Computed values

compound  symmetry  case  functional  remark  result
interstitial O in a stack of amorphous Al2O3 between W(110) electrodes  -  3.5 Å inside the electrode from interface 1, 8.8×10¹³ per cm²  r2SCAN  one site in one model; unstable Bader basins  Bader partial charge of O -1.33 e
3R-MoS2  #160  point defect O_S, Wyckoff 3a site, 3-fold coordinated by Mo, mean neighbour distance 2.40 Å  r2SCAN+rVV10  -  Bader charge of the O atom in charge state 0 -1.05 e
trigonal Te  -  point defect O_i  r2SCAN+rVV10  -  Bader charge of the O atom in charge state 0 -1.17 e
O_i in a supercell of m-HfO2(001) between TaN(001) electrode slabs  -  embedded 3.4 Å in the electrode at interface 1, 7.5×10¹³ cm⁻²  HSE06  one site in one model; unstable Bader basins  Bader partial charge of O -1.32 e
interstitial O atom in a symmetric W(110)/amorphous HfO2/W(110) structure  -  embedded 3.4 Å in the electrode at interface 1, 8.8×10¹³ cm⁻²  HSE06  one site in one model  Bader partial charge of O -1.38 e
2H-WSe2  -  point defect O_Se  r2SCAN+rVV10  -  Bader charge of the O atom in charge state 0 -1.14 e
O replacing C in the Ti3AlC(001) / a-HfO2 / Ti3AlC(001) stack  -  2.0 Å into the electrode, measured from interface 1, bonded to 6×Ti, 7.2×10¹³/cm²  PBEsol  one site in one model  Bader partial charge of O -1.51 e
CaF2  #225  point defect O_i  r2SCAN  this charge state isn't settled  Bader charge of the O atom in charge state +2 0.17 e
zinc-blende GaAs  F-43m  O on As's site  r2SCAN  -  Bader charge of the O atom in charge state +1 -1.27 e; Bader charge of the O atom in charge state 0 -1.27 e; Bader charge of the O atom in charge state -1 -1.30 e
O interstitial in an electrode/dielectric/electrode stack of amorphous Al2O3 between TiN(001)  -  embedded 2.5 Å in the electrode at interface 1, 8.6×10¹³ cm⁻²  PBEsol  one site in one model; the defect moves or rebonds away from this site  Bader partial charge of O -1.28 e
interstitial O atom in a symmetric Ru(0001)/amorphous Al2O3/Ru(0001) structure  -  embedded 3.5 Å in the electrode at interface 1, 10.5×10¹³ cm⁻²  HSE06  one site in one model; run without spin  Bader partial charge of O -0.99 e
monoclinic As2Se3  #14  point defect O_i  r2SCAN+rVV10  -  Bader charge of the O atom in charge state 0 -1.07 e; Bader charge of the O atom in charge state -2 -1.18 e
Ge-I  -  point defect O_Ge  r2SCAN  -  Bader charge of the O atom in charge state 0 -1.22 e; Bader charge of the O atom in charge state -1 -1.27 e; Bader charge of the O atom in charge state -2 -1.28 e
interstitial O in a stack of monoclinic HfO2(010) between Pt(111) electrodes  -  2.9 Å inside the electrode from interface 1, 9.4×10¹³ per cm²  PBEsol  one site in one model  Bader partial charge of O -0.78 e
O interstitial in an O-enriched TaN(001)/a-Al2O3/TaN(001) stack (+4.8 O/nm²)  -  embedded 3.3 Å in the electrode at interface 1, 8.0×10¹³ cm⁻²  LAK  one site in one model  Bader partial charge of O -1.30 e
interstitial O atom in a symmetric Ru(0001)/amorphous HfO2/Ru(0001) structure  -  embedded 3.5 Å in the electrode at interface 1, 10.5×10¹³ cm⁻²  HSE06  one site in one model; run without spin  Bader partial charge of O -1.00 e
O replacing N in the TiN(001)/m-ZrO2(010)/TiN(001) MIM stack  -  4.2 Å into the electrode, measured from interface 1, bonded to 6×Ti, 9.2×10¹³/cm²  PBEsol  one site in one model  Bader partial charge of O -1.40 e
beta-MoSi2  #180  point defect O_Si  r2SCAN  this charge state isn't settled; may be far off, from a poor partition  Bader charge of the O atom in charge state -2 -1.51 e; Bader charge of the O atom in charge state -4 -1.62 e